1. orthorhombic AuNi<sub>3</sub> (Pmmm): EAM (force field) lowest zone-centre optic mode frequency (negative when imaginary) 90.09 cm-1